[HISS] rhombohedral RhSrF₆ (112̄0) (R3̄m), 10.8 Å film: theoretical E_gap = 2.6 eV